DFT results

Formula, Theory, Remark, "d(Hf_ads–N_surf), shortest [angstrom]", Shortest bond between an Hf atom of the adsorbate and an Hf atom of the surface [angstrom], "d(F_ads–Hf_surf), shortest [angstrom]", "d(N_ads–Hf_surf), shortest [angstrom]", Maximum Hf-F bond length within the adsorbate [angstrom], Adsorbate F–H bond length [angstrom]
Hf(HF)NF adsorbed on Hf/N-terminated HfN(100), rev-vdW-DF2, "some starts fell apart, so it may be short-lived", 2.13, 2.99, 2.17, 1.96, 2.45, 1.00